DFT results

According to r2SCAN ΔSCF on r2SCAN+rVV10 geometries, an O atom (in C4H10AlO; bonded to C and Al; accepting an H bond from O) of the adsorbed product of the step O-H* + AlMe2(OiPr) → O-AlMe(OiPr)* + CH4 on hydroxylated α-Al2O3(0001) (15.3 bridging OH/nm²) (coverage 0.73 per nm²) (remark: its lab check passed, but had no case like this; the product may have lower forms) has an O 1s core-electron binding energy (CEBE) from the adsorbate-free substrate's vacuum level on a scale anchored to one measured line of 534.88 eV, a ΔEB(O 1s) relative to the substrate line of 0.64 eV, an initial-state component of the O 1s binding energy shift with respect to the substrate line of 0.25 eV and a final-state contribution to the O 1s core-level shift relative to the substrate peak of 0.39 eV. According to r²SCAN, oxygen vacancy in amorphous In–Ga–Zn–O (In:Ga:Zn = 10:1:1) (177-atom sample no. 5, Fermi level at the conduction band minimum, against ½O2) (remark: a learned potential made the glass; not checked against measurements) has a minimum formation energy among the sites for charge +2 of 1.04 eV. At the r2SCAN+rVV10 level, the band of the Al-N stretch of NH2 bonded to Al (mixed with the motion of the slab's own bonds; 2 modes per cell) at the reacting site before the step N-H* + HfCl4 → N-HfCl3* + HCl on AlN(10-10) with 1 ML NH2 atop surface Al and 1 ML H atop surface N (one per site) (0.9 nm² cell) (remark: not checked against measurements) shows an IR intensity per cell from the dynamic dipole normal to the surface of 1.4 km/mol. At the HSE06 on r2SCAN geometries level, an O atom (bonded to 3 Ga; 3.14 Å from the defect) at an O vacancy holding one H (charge -1; as H on metal; the missing O was bonded to 3 Ga; nearest metals Ga at 1.7 Å, Ga at 1.9 Å, Ga at 2.3 Å, Ga at 3.4 Å and Ga at 3.6 Å) in amorphous Ga2O3 (remark: such values missed their lab check; a learned potential made the glass; metals trap two of the electrons, and in HSE06 such forms are almost never as stable as charge +1) shows a ¹⁷O quadrupole coupling C_Q (eQV_zz/h) of 6.00 MHz.